r2SCAN+rVV10 gives rhombohedral SrPbU2O8 (R-3m) a calculated density of 9.04 g/cm^3, a decomposition energy (negative if stable) of 1 meV atom⁻¹ and a cohesive energy of 6.42 eV per atom.